Calculated properties

Calculations on Be1 Cu2 Si1 Te4 (I-42m, no. 121) with HSEsol yield a heat of formation of -0.25 eV atom⁻¹.

With r2SCAN, we obtain for the (001) N2 O4 Si7 surface (P2<sub>1</sub>, no. 4) (remark: may be polar) a surface formation energy of 1.66 J/m2.

Calculations on Cu1 Mo4 O16 Rb3 Zn2 (I-42d, no. 122) with r2SCAN yield a shear modulus G of 14 GPa and a Young modulus of 36 GPa.

Calculations on K2 S3 Y2 (R-3m, no. 166) with optB86b-vdW yield a heat of formation of -1.75 eV atom⁻¹.

With r2SCAN, we obtain for Hf2 Sn1 (Pnma, no. 62) a bulk modulus B<sub>0</sub> of 121 GPa.

With r2SCAN, we obtain for Ba1 La1 Lu1 O3 Ru1 Si1 (P4/nmm, no. 129) a volume per atom of 17.5 Å^3/atom.

Calculations on Hg2GaBi (I-42d) with r²SCAN+rVV10 yield a net magnetization of 0.00 μB/atom.

With HSE06, we obtain for La1 P2 S2 Tm1 (Pnma, no. 62) (remark: 4f levels left out) a computed band gap E<sub>g</sub> of 0.79 eV.

Calculations on δ-Ga<sub>2</sub>O<sub>3</sub> with r2SCAN yield a ρ of 6.26 g cm⁻³, an E<sub>hull</sub> (compound itself excluded from the hull) of 34 meV atom⁻¹ and a cohesive energy of the solid of 4.89 eV atom⁻¹. Experimentally, Ga2O3 (α, corundum, R-3c) has a density of 6.4666 g/cm³. Experimentally, Ga2O3 (β, monoclinic, C2/m) has a cohesive energy of 4.9031 eV per atom (0 K).

Calculations on Ca3 Hf4 O12 Sr1 (Pmc2<sub>1</sub>, no. 26) with r2SCAN yield a net magnetization of 0.00 μB/atom.

With r2SCAN, we obtain for O4 P1 Rh1 (C2/m, no. 12) a volume per atom of 10.8 Å^3/atom.

With HSE06 (on a learned potential's structures, which DFT didn't relax again where its forces were small, with any size correction from that potential's own relaxations, and in HSE06's lattice), we obtain for Co2 F6 Ra1 (Fm-3m, no. 225) (ion: F, by: vacancy, directions: 3) (remark: here with no correction for the supercell's size) a HSE06 hybrid-functional 3D percolation barrier for fluorine vacancy hopping of 0.45 eV.